{"compound": "gaseous W(vinyl)Cl5", "system": "name: pentachloro(vinyl)tungsten", "method": "binary-encounter-Bethe (BEB) theory on G0W0 levels//ωB97X-D3(BJ)", "remark": "not checked against measurements", "peak electron-impact TICS [Å²]": 27.7, "electron energy at the peak of the ionisation cross section [eV]": 68}
{"compound": "gaseous P2", "system": "name: diphosphorus", "method": "binary-encounter-Bethe (BEB) theory on Hartree-Fock orbitals with an ωB97M-V threshold", "remark": "this method missed its lab check", "peak electron-impact TICS [Å²]": 7.46}
{"compound": "gaseous MoCp(OMe)", "system": "name: (cyclopentadienyl)(methoxo)molybdenum", "method": "binary-encounter-Bethe (BEB) theory on G0W0 levels//ωB97X-D3(BJ)", "remark": "not checked against measurements", "peak electron-impact TICS [Å²]": 24.6, "electron energy at the peak of the ionisation cross section [eV]": 70}
{"compound": "gaseous BCl(OiPr)", "system": "name: chloro(isopropoxo)boron", "method": "binary-encounter-Bethe (BEB) theory on G0W0 levels//ωB97X-D3(BJ)", "remark": "this method missed its lab check", "peak electron-impact TICS [Å²]": 15.2}
{"compound": "gaseous GaH3(CO)", "system": "name: carbonyltrihydridogallium", "method": "binary-encounter-Bethe (BEB) theory on G0W0 levels//ωB97X-D3(BJ)", "remark": "this method missed its lab check", "peak electron-impact TICS [Å²]": 7.25}
{"compound": "gaseous NbF4(NHtBu)", "system": "name: (tert-butylamido)tetrafluoroniobium", "method": "binary-encounter-Bethe (BEB) theory on Hartree-Fock orbitals with an ωB97M-V threshold", "remark": "not checked against measurements", "peak electron-impact TICS [Å²]": 18.3, "electron energy at the peak of the ionisation cross section [eV]": 96}
{"compound": "gaseous RuO2(OH)2", "system": "name: dihydroxodioxoruthenium", "method": "binary-encounter-Bethe (BEB) theory on G0W0 levels//ωB97X-D3(BJ)", "remark": "not checked against measurements", "peak electron-impact TICS [Å²]": 11.8, "electron energy at the peak of the ionisation cross section [eV]": 95}
{"compound": "gaseous BCl3(PH3)", "system": "name: trichloro(phosphine)boron", "method": "binary-encounter-Bethe (BEB) theory on Hartree-Fock orbitals with an ωB97M-V threshold", "remark": "this method missed its lab check", "peak electron-impact TICS [Å²]": 15.5}
{"compound": "gaseous AlH(NHtBu)", "system": "name: (tert-butylamido)hydridoaluminium", "method": "binary-encounter-Bethe (BEB) theory on Hartree-Fock orbitals with an ωB97M-V threshold", "remark": "this method missed its lab check", "peak electron-impact TICS [Å²]": 16.4}
{"compound": "gaseous Ni(CO)2(thf)", "system": "name: dicarbonyl(tetrahydrofuran)nickel", "method": "binary-encounter-Bethe (BEB) theory on G0W0 levels//ωB97X-D3(BJ)", "remark": "not checked against measurements", "peak electron-impact TICS [Å²]": 23.5, "electron energy at the peak of the ionisation cross section [eV]": 90}
{"compound": "gaseous SeEtCl", "system": "name: chloro(ethyl)selenium", "method": "binary-encounter-Bethe (BEB) theory on Hartree-Fock orbitals with an ωB97M-V threshold", "remark": "this method missed its lab check", "peak electron-impact TICS [Å²]": 12.7}
{"compound": "gaseous RhCp(C2H4)(CO)", "system": "name: carbonyl(cyclopentadienyl)(ethylene)rhodium", "method": "binary-encounter-Bethe (BEB) theory on G0W0 levels//ωB97X-D3(BJ)", "remark": "not checked against measurements", "peak electron-impact TICS [Å²]": 27.8, "electron energy at the peak of the ionisation cross section [eV]": 74}
{"compound": "gaseous GeMe3(OPh)", "system": "name: trimethyl(phenoxy)germane", "method": "binary-encounter-Bethe (BEB) theory on G0W0 levels//ωB97X-D3(BJ)", "remark": "this method missed its lab check", "peak electron-impact TICS [Å²]": 28.9}
{"compound": "gaseous GeCl2(OiPr)", "system": "name: dichloro(isopropoxo)germanium", "method": "binary-encounter-Bethe (BEB) theory on G0W0 levels//ωB97X-D3(BJ)", "remark": "this method missed its lab check", "peak electron-impact TICS [Å²]": 20.2}
{"compound": "gaseous SiH(OMe)3", "system": "name: trimethoxysilane", "method": "binary-encounter-Bethe (BEB) theory on Hartree-Fock orbitals with an ωB97M-V threshold", "remark": "this method missed its lab check", "peak electron-impact TICS [Å²]": 15.2}
{"compound": "gaseous SiFBr2I", "system": "name: dibromofluoroiodosilane", "method": "binary-encounter-Bethe (BEB) theory on G0W0 levels//ωB97X-D3(BJ)", "remark": "this method missed its lab check", "peak electron-impact TICS [Å²]": 16.7}